{"compound": "tetragonal ordered HfSnSe0.5S0.5", "space_group": "P4mm", "method": "r2SCAN meta-GGA", "mass per unit volume [g/cm3]": 9.281, "mean nearest-neighbor separation [Å]": 2.746, "unit-cell edge length a [Å]": 3.922, "lattice parameter c [Å]": 8.205, "mean Sn-site bond distance (CN = 8) [Å]": 2.910}
{"compound": "Ti2Nb2Ru", "space_group": "I4/mmm", "method": "r2SCAN meta-GGA", "mass per unit volume [g/cm3]": 7.822, "mean nearest-neighbor separation [Å]": 2.720, "unit-cell edge length a [Å]": 3.161, "lattice parameter c [Å]": 16.26, "mean Nb-site bond distance (CN = 14) [Å]": 2.980}
{"compound": "tetragonal MgNdPtGe2", "space_group": "I-4m2", "method": "DFT (PBEsol)", "mass per unit volume [g/cm3]": 8.897, "mean nearest-neighbor separation [Å]": 2.646, "unit-cell edge length a [Å]": 4.137, "lattice parameter c [Å]": 11.10, "mean Nd-site bond distance (CN = 16) [Å]": 3.315}
{"compound": "monoclinic PbHgSTe", "space_group": "Cm", "method": "DFT (PBEsol)", "mass per unit volume [g/cm3]": 8.421, "mean nearest-neighbor separation [Å]": 2.702, "unit-cell edge length a [Å]": 7.762, "lattice parameter b [Å]": 4.212, "lattice parameter c [Å]": 14.22, "conventional unit-cell parameter β [deg]": 105.8}
{"compound": "tetragonal CaY2SnC", "space_group": "P4/mmm", "method": "r2SCAN meta-GGA", "mass per unit volume [g/cm3]": 4.872, "mean nearest-neighbor separation [Å]": 2.659, "unit-cell edge length a [Å]": 4.906, "lattice parameter c [Å]": 4.936, "mean C-site bond distance (CN = 6) [Å]": 2.458}
{"compound": "rhombohedral BaCdSe2O6", "space_group": "R-3", "method": "HSE06 hybrid DFT", "mass per unit volume [g/cm3]": 5.053, "mean nearest-neighbor separation [Å]": 1.871, "unit-cell edge length a [Å]": 5.619, "lattice parameter c [Å]": 18.16, "mean Cd-site bond distance (CN = 6) [Å]": 2.336}
{"compound": "tetragonal Hf2Au3Ag", "space_group": "P4mm", "method": "DFT (PBEsol)", "mass per unit volume [g/cm3]": 16.27, "mean nearest-neighbor separation [Å]": 2.856, "unit-cell edge length a [Å]": 3.522, "lattice parameter c [Å]": 8.684, "mean Hf-site bond distance (CN = 10) [Å]": 2.887}
{"compound": "tetragonal KLi2AsS4", "space_group": "I-42m", "method": "HSE06 hybrid DFT", "mass per unit volume [g/cm3]": 2.353, "mean nearest-neighbor separation [Å]": 2.381, "unit-cell edge length a [Å]": 6.571, "lattice parameter c [Å]": 8.373, "mean interatomic distance between lithium and its 4 nearest neighbouring atoms [Å]": 2.531}